Simulation summary

amorphous form of Ga2O3, Ga atom (bonded to 4 O; 3.71 Å from the defect) at an O vacancy holding one H (charge +1; as H on metal; the missing O was bonded to 3 Ga; nearest metals Ga at 1.9 Å, Ga at 2.1 Å, Ga at 2.1 Å, Ga at 3.0 Å and Ga at 3.2 Å)
functional: DFT (r2SCAN)
remark: not checked against measurements; a learned potential made the glass; without the cell's charged background, about 0.2 eV higher per unit of positive charge; with the core hole its sign may differ
initial-state Ga 1s core-level binding energy shift relative to the Ga average in the defect-free film: -0.03 eV
initial-state contribution to the Ga 1s binding energy shift, referenced to the same atom with no defect present: 0.01 eV